Calculations on H|Ge2Si1|H at −0.7% strain with 6×10¹² electrons per cm² with Quantum ESPRESSO (PBE, charged gate) yield a Stark-induced change in the band gap of 52 meV and a t_CET of 1.83 nm.